Simulation summary

PBEsol run on WTaSi2 (space group P-6m2) finished: bulk modulus = 207 GPa